Computed values

Formula & Space group & System & Functional & Remark & Result \\
\hline
InGa6P5As2 & R3m & neutral P vacancy (site 5 of 5), 42-atom cell & r2SCAN+D3(BJ)-ATM & doubtful: the moment doesn't fit the electron count, so bands are partly filled on this k-mesh & net magnetic moment of the simulation cell (spin only) 0.625 Bohr magnetons; maximum local spin moment 0.085 Bohr magnetons \\
Bi$_{2}$O$_{2}$S$_{3}$Sr$_{2}$ & C2/m, monoclinic & $\mathrm{P_{O}}$, substituted fraction x = 1/6 & PBEsol & - & net magnetic moment of the simulation cell (spin only) 1 Bohr magnetons; maximum local spin moment 0.462 Bohr magnetons \\
argutite (germanium oxide) & - & $\mathrm{Ta_{Ge}}$, substituted fraction x = 1/8 & r2SCAN+D3(BJ)-ATM & - & net magnetic moment of the simulation cell (spin only) 0.969 Bohr magnetons \\
Mg$_{5}$Ni$_{3}$O$_{8}$ & R$\bar{3}$m, rhombohedral & $\mathrm{Ni_{Mg}}^{×}$ (site 1 of 3), supercell of 32 atoms & r2SCAN & doubtful: two programs disagree under PBEsol & net magnetic moment of the simulation cell (spin only) 14 Bohr magnetons \\
Ba$_{6}$Ni$_{5}$O$_{15}$ & R32, rhombohedral & $\mathrm{Se_{Ni}}$ (site 2 of 3), substituted fraction x = 1/5 & r2SCAN & - & net magnetic moment of the simulation cell (spin only) 4 Bohr magnetons; maximum local spin moment 1.596 Bohr magnetons \\
YAgOSe & R-3m & Cl substituting for Se, 1 in 8 & r2SCAN & doubtful: the moment doesn't fit the electron count, so bands are partly filled on this k-mesh & net magnetic moment of the simulation cell (spin only) 0.778 Bohr magnetons; maximum local spin moment 0.061 Bohr magnetons \\
AcScO3 & Imma & Zr substituting for Ac, 1 in 8 & LDA & - & net magnetic moment of the simulation cell (spin only) 0.995 Bohr magnetons \\
sulphur (S) & P3$_{2}$21, trigonal & $\mathrm{Ag_{S}}$, substituted fraction x = 1/54 & r2SCAN+rVV10 & - & net magnetic moment of the simulation cell (spin only) 1 Bohr magnetons; maximum local spin moment 0.150 Bohr magnetons \\
Ba$_{2}$O$_{9}$V$_{3}$ & P2$_{1}$, monoclinic & $\mathrm{Bi_{V}}$ (site 3 of 3), substituted fraction x = 1/6 & r2SCAN & - & net magnetic moment of the simulation cell (spin only) 0.000 Bohr magnetons \\
GeMg$_{2}$N$_{4}$Si & Pmn2$_{1}$, orthorhombic & $\mathrm{Bi_{Si}}$, substituted fraction x = 1/4 & PBEsol & - & net magnetic moment of the simulation cell (spin only) 0.926 Bohr magnetons; maximum local spin moment 0.199 Bohr magnetons \\
scandium aluminate perovskite & Pnma, orthorhombic & $\mathrm{As_{O}}$ (site 1 of 2), substituted fraction x = 1/24 & PBEsol & - & net magnetic moment of the simulation cell (spin only) 1 Bohr magnetons; maximum local spin moment 0.333 Bohr magnetons \\
famatinite (Cu$_{3}$S$_{4}$Sb) & - & $\mathrm{Mn_{Sb}}$, substituted fraction x = 1/4 & HSE06 & - & net magnetic moment of the simulation cell (spin only) 2.052 Bohr magnetons; maximum local spin moment 3.951 Bohr magnetons \\